Randomly placed C vacancies in WC in P-6m2 (5.9 per 100 lattice sites, or 12% of the C sites, atoms at rest, averaged over directions) was studied in r2SCAN + Kubo-Greenwood on PBEsol geometries (remark: not checked against measurements; the extrapolation to zero broadening is over 20% unsure), where its residual resistivity ρ0 equals 113 μΩ-cm and its residual electrical resistivity normalized by defect concentration equals 19 μΩ cm per % of sites.
Within LDA + Kubo-Greenwood on PBEsol geometries, Ru65P35 in amorphous form (quenched from the melt, no thermal motion) (remark: the same calculation in r2SCAN missed its lab check on glasses; a learned potential made the glass) is found to have a residual resistivity ρ0 of 199 μΩ-cm.
Randomly placed Al vacancies in RuAl in Pm-3m (11.8 per 100 lattice sites, or 24% of the Al sites, atoms at rest, averaged over directions) was studied in r2SCAN + Kubo-Greenwood on PBEsol geometries (remark: not checked against measurements; run without spin, though such a defect may be magnetic), where its residual resistivity ρ0 equals 81.3 μΩ-cm and its residual electrical resistivity normalized by defect concentration equals 6.9 μΩ cm per % of sites.
Within LDA + Kubo-Greenwood on PBEsol geometries, random vacancies on the N sublattice of tetragonal molybdenum nitride Mo2N in No. 141 (concentration 36% on the nitrogen sublattice, 12.0 per 100 sites overall, frozen ions, orientationally averaged) (remark: not checked against measurements; the perfect host distorts too; even the perfect host changes shape in PBEsol, so it may not keep this structure; a cell changed shape, which a film might not allow) is found to have a residual resistivity ρ0 of 78.9 μΩ-cm and a residual electrical resistivity normalized by defect concentration of 6.6 μΩ cm per % of sites.
Antisite disorder in Ni5Al3 in Cmmm (long-range order parameter 0.76, where 1 is ordered and 0 random, atoms at rest, averaged over directions) was studied in LDA + Kubo-Greenwood on PBEsol geometries (remark: not checked against measurements; a cell changed shape, which a film might not allow), where its residual resistivity ρ0 equals 77.3 μΩ-cm.
Within r2SCAN + Kubo-Greenwood on PBEsol geometries, amorphous Ir35Si65 (melt-quenched, atoms at rest) (remark: this method missed its lab check on glasses; the true value may be far higher, owing to localization; such Si-rich glasses come out far too low; a learned potential made the glass) is found to have a residual resistivity ρ0 of 452 μΩ-cm.
Within PBEsol + Kubo-Greenwood, Al3Ni in amorphous form (quenched from the melt, no thermal motion) (remark: the same calculation in r2SCAN missed its lab check on glasses; not fully relaxed; a learned potential made the glass) is found to have a residual resistivity ρ0 of 74.9 μΩ-cm.
Within PBEsol + Kubo-Greenwood, a random distribution of interstitial carbon in cubic W in No. 229 (concentration of 3.0 per 100 host sites, no thermal vibrations, isotropic average) (remark: not checked against measurements; spin-orbit coupling, which is left out, would probably raise it) is found to have a residual resistivity ρ0 of 19.7 μΩ-cm and a residual electrical resistivity normalized by defect concentration of 6.6 μΩ cm per % of sites.
Within PBEsol + Kubo-Greenwood, random substitution of nitrogen by hydrogen in cubic titanium nitride TiN in No. 225 (concentration 12% on the nitrogen sublattice, 5.8 per 100 sites overall, frozen ions, orientationally averaged) (remark: not checked against measurements) is found to have a residual resistivity ρ0 of 68.4 μΩ-cm and a residual electrical resistivity normalized by defect concentration of 12 μΩ cm per % of sites.
Random substitution of aluminum by titanium in tetragonal Al3Ti intermetallic in No. 139 (D0₂₂ structure, 3.1 defects per 100 lattice sites, i.e. 4% of the Al sublattice, static lattice, directionally averaged) was studied in PBEsol + Kubo-Greenwood (remark: not checked against measurements), where its residual resistivity ρ0 equals 76.9 μΩ-cm and its residual electrical resistivity normalized by defect concentration equals 25 μΩ cm per % of sites.
Random substitution of gold by aluminum in cubic AuAl2 intermetallic in No. 225 (concentration 17% on the gold sublattice, 5.8 per 100 sites overall, frozen ions, orientationally averaged) was studied in r2SCAN + Kubo-Greenwood on PBEsol geometries (remark: not checked against measurements; spin-orbit coupling, which is left out, would probably raise it), where its residual resistivity ρ0 equals 14.4 μΩ-cm and its residual electrical resistivity normalized by defect concentration equals 2.5 μΩ cm per % of sites.
Randomly placed Zr atoms on Al sites in Al3Zr in I4/mmm (D023 structure, 12.0 per 100 lattice sites, or 16% of the Al sites, atoms at rest, averaged over directions) was studied in LDA + Kubo-Greenwood on PBEsol geometries (remark: not checked against measurements), where its residual resistivity ρ0 equals 160 μΩ-cm and its residual electrical resistivity normalized by defect concentration equals 13 μΩ cm per % of sites.
A random distribution of interstitial boron in cubic Rh in No. 225 (concentration of 12.0 per 100 host sites, no thermal vibrations, isotropic average) was studied in PBEsol + Kubo-Greenwood (remark: not checked against measurements), where its residual resistivity ρ0 equals 16.2 μΩ-cm and its residual electrical resistivity normalized by defect concentration equals 1.3 μΩ cm per % of sites.
Within r2SCAN + Kubo-Greenwood on PBEsol geometries, YAl in amorphous form (quenched from the melt, no thermal motion) (remark: this method missed its lab check on glasses; even the perfect host changes shape in PBEsol, so it may not keep this structure; a learned potential made the glass) is found to have a residual resistivity ρ0 of 211 μΩ-cm.
Randomly placed Zr atoms on Si sites in ZrSi in Cmcm (6.2 per 100 lattice sites, or 12% of the Si sites, atoms at rest, averaged over directions) was studied in LDA + Kubo-Greenwood on PBEsol geometries (remark: not checked against measurements), where its residual resistivity ρ0 equals 166 μΩ-cm and its residual electrical resistivity normalized by defect concentration equals 27 μΩ cm per % of sites.
Antisite disorder in Al3Sc in Pm-3m (long-range order parameter 0.74, where 1 is ordered and 0 random, atoms at rest, averaged over directions) was studied in PBEsol + Kubo-Greenwood (remark: not checked against measurements), where its residual resistivity ρ0 equals 89.0 μΩ-cm.
Within PBEsol + Kubo-Greenwood, random vacancies on the Si sublattice of rhombohedral calcium silicide CaSi2 in No. 166 (concentration 9% on the silicon sublattice, 6.1 per 100 sites overall, frozen ions, orientationally averaged) (remark: not checked against measurements; over 15% unsure, as the sampled cells differ; the true value may be far higher, owing to localization; functionals differ widely on it) is found to have a residual resistivity ρ0 of 294 μΩ-cm and a residual electrical resistivity normalized by defect concentration of 49 μΩ cm per % of sites.
Within LDA + Kubo-Greenwood on PBEsol geometries, disorder due to antisite defects in orthorhombic ZrAl intermetallic in No. 63 (long-range order parameter S = 0.75, with 1 fully ordered and 0 fully disordered, static lattice, directionally averaged) (remark: not checked against measurements; a cell changed shape, which a film might not allow) is found to have a residual resistivity ρ0 of 161 μΩ-cm.
A random distribution of interstitial oxygen in cubic Cu in No. 225 (concentration of 5.8 per 100 host sites, no thermal vibrations, isotropic average) was studied in r2SCAN + Kubo-Greenwood on PBEsol geometries (remark: not checked against measurements), where its residual resistivity ρ0 equals 39.1 μΩ-cm and its residual electrical resistivity normalized by defect concentration equals 6.8 μΩ cm per % of sites.
Within LDA + Kubo-Greenwood on PBEsol geometries, randomly placed Al atoms on Os sites in Os2Al3 in I4/mmm (6.0 per 100 lattice sites, or 15% of the Os sites, atoms at rest, averaged over directions) (remark: not checked against measurements; spin-orbit coupling, which is left out, would probably raise it) is found to have a residual resistivity ρ0 of 231 μΩ-cm and a residual electrical resistivity normalized by defect concentration of 38 μΩ cm per % of sites.
Random vacancies on the Si sublattice of orthorhombic titanium silicide TiSi2 in No. 63 (concentration 18% on the silicon sublattice, 12.1 per 100 sites overall, frozen ions, orientationally averaged) was studied in PBEsol + Kubo-Greenwood (remark: not checked against measurements), where its residual resistivity ρ0 equals 167 μΩ-cm and its residual electrical resistivity normalized by defect concentration equals 14 μΩ cm per % of sites.
Random substitution of nickel by silicon in cubic nickel silicide Ni3Si in No. 221 (concentration 8% on the nickel sublattice, 5.8 per 100 sites overall, frozen ions, orientationally averaged) was studied in r2SCAN + Kubo-Greenwood on PBEsol geometries (remark: not checked against measurements; unreliable and perhaps mostly an artifact, as the method gives even the perfect crystal a sizable resistivity; the host has few or slow carriers, so it may be off severalfold), where its residual resistivity ρ0 equals 89.4 μΩ-cm and its residual electrical resistivity normalized by defect concentration equals 15 μΩ cm per % of sites.
Within LDA + Kubo-Greenwood on PBEsol geometries, randomly placed interstitial C atoms in NiAl in Pm-3m (11.8 per 100 lattice sites, begun on the site that a learned potential chose, atoms at rest, averaged over directions) (remark: not checked against measurements; the interstitials may not be on their most stable site; another site could change it twofold or more; many interstitials left their starting site; many defects may have changed form on relaxing; a cell changed shape, which a film might not allow) is found to have a residual resistivity ρ0 of 147 μΩ-cm and a residual electrical resistivity normalized by defect concentration of 12 μΩ cm per % of sites.
Within PBEsol + Kubo-Greenwood, random substitution of nitrogen by hydrogen in cubic zirconium nitride ZrN in No. 225 (concentration 6% on the nitrogen sublattice, 2.9 per 100 sites overall, frozen ions, orientationally averaged) (remark: not checked against measurements) is found to have a residual resistivity ρ0 of 31.6 μΩ-cm and a residual electrical resistivity normalized by defect concentration of 11 μΩ cm per % of sites.
Randomly placed interstitial N atoms in Ru in P63/mmc (12.0 per 100 lattice sites, atoms at rest, averaged over directions) was studied in LDA + Kubo-Greenwood on PBEsol geometries (remark: not checked against measurements), where its residual resistivity ρ0 equals 52.3 μΩ-cm and its residual electrical resistivity normalized by defect concentration equals 4.4 μΩ cm per % of sites.
Random substitution of tantalum by aluminum in cubic tantalum carbide TaC in No. 225 (concentration 6% on the tantalum sublattice, 2.9 per 100 sites overall, frozen ions, orientationally averaged) was studied in PBEsol + Kubo-Greenwood (remark: not checked against measurements; over 15% unsure, as the sampled cells differ), where its residual resistivity ρ0 equals 12.2 μΩ-cm and its residual electrical resistivity normalized by defect concentration equals 4.2 μΩ cm per % of sites.
Within PBEsol + Kubo-Greenwood, randomly placed H atoms on N sites in HfN in Fm-3m (12.0 per 100 lattice sites, or 24% of the N sites, atoms at rest, averaged over directions) (remark: not checked against measurements) is found to have a residual resistivity ρ0 of 150 μΩ-cm and a residual electrical resistivity normalized by defect concentration of 12 μΩ cm per % of sites.
Random vacancies on the Hf sublattice of orthorhombic HfAl intermetallic in No. 63 (concentration 12% on the hafnium sublattice, 6.2 per 100 sites overall, frozen ions, orientationally averaged) was studied in PBEsol + Kubo-Greenwood (remark: not checked against measurements), where its residual resistivity ρ0 equals 140 μΩ-cm and its residual electrical resistivity normalized by defect concentration equals 22 μΩ cm per % of sites.
Within PBEsol + Kubo-Greenwood, randomly placed Al atoms on Ni sites in Ni2Al3 in P-3m1 (3.0 per 100 lattice sites, or 8% of the Ni sites, atoms at rest, averaged over directions) (remark: not checked against measurements; the extrapolation to zero broadening is over 20% unsure) is found to have a residual resistivity ρ0 of 15.5 μΩ-cm and a residual electrical resistivity normalized by defect concentration of 5.2 μΩ cm per % of sites.
Within r2SCAN + Kubo-Greenwood on PBEsol geometries, random vacancies on the Ir sublattice of cubic IrAl intermetallic in No. 221 (concentration 24% on the iridium sublattice, 11.8 per 100 sites overall, frozen ions, orientationally averaged) (remark: not checked against measurements; spin-orbit coupling, which is left out, would probably raise it) is found to have a residual resistivity ρ0 of 130 μΩ-cm and a residual electrical resistivity normalized by defect concentration of 11 μΩ cm per % of sites.
Randomly placed interstitial O atoms in Ta in Im-3m (3.0 per 100 lattice sites, atoms at rest, averaged over directions) was studied in PBEsol + Kubo-Greenwood (remark: not checked against measurements), where its residual resistivity ρ0 equals 13.7 μΩ-cm and its residual electrical resistivity normalized by defect concentration equals 4.6 μΩ cm per % of sites.
Within LDA + Kubo-Greenwood on PBEsol geometries, Ir80Si20 in amorphous form (quenched from the melt, no thermal motion) (remark: the same calculation in r2SCAN missed its lab check on glasses; a learned potential made the glass) is found to have a residual resistivity ρ0 of 125 μΩ-cm.